DFT results

MgCd4S5 in Imm2, no. 44 by PBEsol -> average high-frequency dielectric constant 5.781, long-wavelength index of refraction (isotropic average) 2.404
In2S3 in C2/m, no. 12, +3% biaxial strain in the (001) plane, other dimensions held by r2SCAN+D3(BJ) -> average high-frequency dielectric constant 6.963, long-wavelength index of refraction (isotropic average) 2.639 [expt.: In2S3 (γ, P-3m1): refractive index 2.84 (300 K, Sb-doped); unstrained In2S3 (I41/amd): electronic permittivity 6.5]
Bi2SO6 in Ccce, no. 68 by EV93 -> average high-frequency dielectric constant 4.848, long-wavelength index of refraction (isotropic average) 2.202
TlO3Cl in R3m, no. 160 by PBEsol -> average high-frequency dielectric constant 3.411, long-wavelength index of refraction (isotropic average) 1.847, birefringence n_∥ − n_⊥ relative to the optic axis -0.161